We ran r2SCAN on HSE06 geometries on the vacancy-Hf pair (VO–HfSi) in low quartz (SiO₂) (charge -1, spin 1/2, about C1 symmetry, nucleus: O with 2 Si at 1.60 to 1.62 Å, 3.58 Å from the atom with the most spin) (remark: a lower, rearranged state exists; in a test radical the isotropic part was over 25% off the all-electron value) and found that its ¹⁷O A_iso is -14.7 MHz and its ¹⁷O anisotropic hfi parameter (A∥ − a)/2 is -1.22 MHz.
We ran r2SCAN-D4//ωB97X-D3(BJ) on the pre-reaction complex of the gas-phase addition VOCl₃ + BH₃ → VH(BH₂O)Cl₃ (singlet) (remark: not checked against measurements) and found that its enthalpy minus the summed enthalpies of the isolated reactants, all at 298 K is -66.1 kJ/mol.
When the Ru interstitial (Ruᵢ) in bixbyite In₂O₃ is calculated with DD-RSH-CAM (remark: a lower state may be missing; less sure for a partly filled d or f shell; the host's gap may be too wide; this method missed its lab check), the (+4/+3) transition level above the valence band is 1.58 eV, the (+4/+3) transition level below the conduction band is 2.09 eV, the (+3/+2) triple donor level above the valence band is 2.31 eV and the (+3/+2) triple donor level below the conduction band is 1.36 eV.
We ran r2SCAN+rVV10 on Gd-doped wurtzite Al₀.₈₃Sc₀.₁₇N with Gd on 2.08% of cation sites (stress-free, one quasi-random Al39Sc8GdN48 cell) (remark: this method missed its lab check) and found that its basal-plane high-frequency permittivity ε∞,11, 3 ∥ c is 4.69 and its extraordinary component of the high-frequency dielectric tensor, E ∥ c is 4.87.